Calculated properties

[DFT-PBEsol] BiNa2AgBr6 (R3, no. 146): E_f = -1.10 eV/atom
[DFT-PBEsol] LuGeNO2 (Imma, no. 74): E_f = -1.86 eV/atom